First-principles data

At the DFT-LDA level, carbon disulphide in P4$_{2}$/mnm, No. 136 (external pressure of 1 GPa) shows a lowest optical phonon at the zone centre (negative if imaginary) of 75.50 cm⁻¹.
According to r2SCAN meta-GGA, half-Heusler BiNiY (+2% equibiaxial strain in (001)) has a volume of 23.1 Å³ per atom.
According to HSE06 hybrid DFT, CrV$_{8}$ in I4/mmm, No. 139 has a density of states within about 0.2 eV of the Fermi level of 1.156 states/eV per atom.
According to r2SCAN+rVV10, Zn$_{7}$CdO$_{8}$ in P3m1, No. 156 (remark: doubtful: it includes the strain energy of another functional's geometry) has a formation energy of -1.62 eV per atom.
At the PET-MAD-S 1.6 (machine-learned potential) level, Rb6H4ClF in C2/m shows a formation energy of -1.00 eV per atom.
At the r2SCAN+D4 level, Ga8Se5S3 in P3m1 shows a volume of 23.5 Å³ per atom.
According to HISS, CoNi$_{3}$ in P6$_{3}$/mmc, No. 194 (-2.4% equibiaxial strain in (0001)) has a calculated band gap of 0.00 eV.
At the DFT (PBEsol) level, AlGaAs$_{2}$ in P-4m2, No. 115 (applied [100]–[001] shear of +3.6%) (remark: without LO-TO splitting) shows a highest zone-center phonon of 384 cm⁻¹.
According to PET-MAD-S 1.6 (machine-learned potential), BiPtS in P2$_{1}$3, No. 198 (remark: without LO-TO splitting) has a highest zone-center phonon of 249 cm⁻¹.
At the MACE-MPA-0 (machine-learned potential) level, Ti$_{5}$B$_{6}$ in Cmmm, No. 65 (remark: without LO-TO splitting) shows a highest zone-center phonon of 789 cm⁻¹.
According to r2SCAN meta-GGA, MoTiTa$_{2}$Si$_{4}$ in Pmm2, No. 25 has a longest distance from Mo to its first shell of neighbours of 2.583 Å.
At the r2SCAN meta-GGA level, InAlHgS$_{2}$Te$_{2}$ in C2, No. 5 shows a calculated smallest direct gap of 1.166 eV.
According to r2SCAN meta-GGA, Al5C3N in P63mc has an elastic constant C33 of 399.4 GPa, an elastic constant C44 of 111.5 GPa, a Poisson's ratio (Hill average) of 0.215, a longitudinal speed of sound in a polycrystal of 10.65 km/s, a transverse speed of sound in a polycrystal of 6.415 km/s and an elastic Debye temperature of 942.3 K.
At the r2SCAN meta-GGA level, BeRbSb in P6$_{3}$/mmc, No. 194 shows a hole mass (harmonic mean over directions) of 0.280 m_e, a shear modulus (Hill average) of 24.09 GPa, a Young's modulus (Hill average) of 57.93 GPa, an elastic constant C11 of 90.79 GPa and an elastic constant C12 of 21.70 GPa.
At the SevenNet-l3i5 (machine-learned potential) level, PdNi$_{4}$La$_{2}$Si$_{3}$ in P-4m2, No. 115 shows a formation energy of -0.71 eV per atom.
According to DFT-LDA, Ga$_{5}$As$_{2}$Bi$_{3}$ in I-4m2, No. 119 (lattice fixed to that of Ga$_{5}$As$_{2}$Sb$_{3}$) has a density of states within about 0.2 eV of the Fermi level of 0.058 states/eV per atom.
According to DFT (PBEsol), W$_{2}$Sc$_{2}$BC$_{2}$ in P1, No. 1 has a density of states within about 0.4 eV of the Fermi level of 0.422 states/eV per atom.
According to DFT (PBEsol), NbBaS$_{3}$ in Pm-3m, No. 221 has a volume of 22.4 Å³ per atom.
At the r2SCAN meta-GGA level, NiPt in P2$_{1}$3, No. 198 (remark: doubtful: the cell is unstable against strain in DFT) shows a longitudinal speed of sound in a polycrystal of 3.771 km/s, a transverse speed of sound in a polycrystal of 0.979 km/s and an elastic Debye temperature of 139.6 K.
According to PBEsol+DMFT, PtFe$_{3}$ in P2/m, No. 10 has a largest lasting moment of a d shell in the paramagnet of 2.295 μB and a largest instantaneous moment of a d shell of 2.632 μB.
According to DFT (PBEsol), WNb$_{5}$ in P4/mmm, No. 123 has a volume of 17.1 Å³ per atom.
At the MACE-MPA-0 (machine-learned potential) level, CoCd2 in Fddd shows a volume of 18.2 Å³ per atom.
According to HSEsol, HgCaBaAs$_{2}$ in Cmc2$_{1}$, No. 36 has a calculated band gap of 0.75 eV.
At the r2SCAN+D3(BJ) level, C$_{10}$H$_{12}$P$_{2}$O$_{4}$ in P-1, No. 2 shows a lattice constant a of 5.491 Å, a lattice constant b of 6.265 Å, a lattice constant c of 8.854 Å, a density of 1.463 g/cm³, a mean distance to the nearest neighbour of 1.214 Å and a shortest distance from P to its first shell of neighbours of 1.411 Å.